adsorbed CH₃O on Ru(10-15) bearing 1.2 preadsorbed 2,4-dimethylpentadienyl (dmpd) groups per nm², 1.69 nm² cell, dmpd: 2,4-dimethylpentadienyl by RPBE//rev-vdW-DF2 (remark: the same calculation in rev-vdW-DF2 missed its lab check on clean surfaces; the clean surface's cell may differ in width) → shift in adsorption energy vs. the clean surface (positive if weaker) 0.18 eV
alpha-quartz SiO2 (space group P3221), C on O's site next to P on Si's site, net spin 1 μB at charge +2 and 2 μB at charge +1, in a metastable form at charge +1 by DD-r2SCAN (remark: one charge is never the lowest (negative U); it has rearranged away from the named sites; the pair isn't bound at some charges; one vibration describes it poorly; other motions may carry the capture; such barriers missed their lab check, and real ones can be far lower) → Marcus barrier for hole capture in charge state +1 0.43 eV
F-43m phase of InP with Y-for-In substitution at 6.25% of the In positions (doping level 1.2×10²¹ cm⁻³), ordered neutral dopants, r2SCAN+rVV10 lattice parameters of the pristine host, spin-orbit coupling neglected by TASK on r2SCAN geometries (remark: not checked against measurements) → mean energy of the lowest Y d manifold in the conduction band above the VB edge 3.09 eV, bottom of the first Y d level in the conduction band relative to the valence band top 2.70 eV, top of the lowest Y d-state band in the conduction band, VBM-referenced 3.44 eV, fractional occupation of the lowest Y d level in the CB 0.0 %, percentage of the lowest Y d level in the conduction band residing on Y 35 %
ferroelectric orthorhombic hafnia, Zr(Hf)-V(O) pair, charge -1, spin 1/2, on the O site with 4 Hf at a mean 2.18 Å, about C1 symmetry, nucleus: Hf with 6 O at 2.08 to 2.20 Å, 3.33 Å from the atom with the most spin by r2SCAN on HSE06 geometries (remark: the electron may be partly the host's own) → Voronoi spin population of the atom 0.101 electrons
alpha-gallium nitride, Ca(Ga)-Fᵢ pair, charge -1, spin 1/2, about C1 symmetry, nucleus: N with 4 Ga at 1.94 to 1.96 Å, 2.72 Å from the atom with the most spin by HSE → ¹⁴N isotropic hyperfine coupling constant 13.2 MHz, dipolar hyperfine coupling T of ¹⁴N (A∥ = A_iso + 2T) 5.15 MHz, Voronoi spin population of the atom 0.095 electrons, l = 0 projected spin population in the atom's PAW sphere 0.006 electrons, PAW-sphere p spin population of the atom 0.069 electrons
oxygen loss from adsorbed MoO₂I (MoO₂I* → MoOI* + O*) on the Mo/Si-terminated (110) slab of tetragonal MoSi₂ by harmonic transition-state theory on rev-vdW-DF2 (remark: this method missed its lab check on barriers) → log10 of the forward rate constant in s⁻¹ at 200 °C 7.5, log10 of the forward rate constant in s⁻¹ at 300 °C 8.3, log10 of the forward rate constant in s⁻¹ at 400 °C 8.9, log10 of the reverse rate constant in s⁻¹ at 300 °C, per site at unit coverages 7.9
non-crystalline In–Ga–Zn oxide with [In]:[Ga]:[Zn] = 2:1:1, O atom (bonded to 3 In; to 4 In without the defect; 1.91 Å from the defect) at interstitial H (charge -1; as a hydroxyl; nearest metals In at 2.4 Å, Ga at 2.5 Å, In at 2.8 Å, In at 2.8 Å and In at 3.2 Å) by r²SCAN (remark: not checked against measurements; a learned potential made the glass; it may ionize in a larger cell; metals trap two of the electrons, and in HSE06 such forms are almost never as stable as charge +1; includes a lasting rearrangement of the glass; without the cell's charged background, about 0.2 eV higher per unit of positive charge; with the core hole its sign may differ) → initial-state O 1s core-level shift (CLS) from the mean O binding energy in the defect-free film -0.49 eV, defect-induced initial-state shift in the O 1s binding energy of the same atom -0.34 eV
bare (100) facet of MgO, reaction Mg(OiPr)* + iPrOH(g) → Mg(OiPr)2* + H* (on O) at a top Mg atom (originally bonded to 5 O), A = 1.41 nm² per surface cell by HSE06-D3(BJ)//r2SCAN+rVV10 (remark: not checked against measurements; a state may be metastable) → reaction energy of the ligand uptake step -1.85 eV
SiF₃CH₃(a) → CH₃(a) + SiF₃(a), Ti₅Si₃(0001), Si/Ti termination by harmonic transition-state theory on optB88-vdW//rev-vdW-DF2 (remark: the same calculation in rev-vdW-DF2 missed its lab check on barriers; the program warned about an electronic state) → log10 of the forward rate constant in s⁻¹ at 200 °C 3.2, log10 of the forward rate constant in s⁻¹ at 300 °C 4.9, log10 of the forward rate constant in s⁻¹ at 400 °C 6.1, log10 of the reverse rate constant in s⁻¹ at 300 °C, per site at unit coverages -3.1, log10 of the reactive sticking coefficient at 300 °C -0.4
Au (space group Fm-3m), interstitial F, most stable site, F next to 4 Au, F taken from HF with release of H2 by RPBE on rescaled r2SCAN geometries (remark: not checked against measurements) → solution energy without ZPE correction 2.88 eV, E_sol incl. r2SCAN ZPE 2.83 eV
gaseous MgCp(NEt2), name: (cyclopentadienyl)(diethylamido)magnesium by B2GP-PLYP-D3(BJ)//ωB97X-D3(BJ) (remark: not checked against measurements; the ion is at best metastable) → electron affinity (adiabatic) -0.13 eV, negative-ion vertical detachment energy 0.72 eV
amorphous oxide of In and Zn in the atomic ratio 2:1, O atom (bonded to 4 In; 3.66 Å from the defect) at an O vacancy holding two H (charge +2; as one H on metal and a hydroxyl; the missing O was bonded to 1 In and 2 Zn; nearest metals Zn at 1.7 Å, In at 2.1 Å, Zn at 2.5 Å, In at 3.4 Å and In at 3.5 Å) by LAK on r2SCAN geometries (remark: such values missed their lab check; a learned potential made the glass) → ¹⁷O QCC (C_Q) 2.66 MHz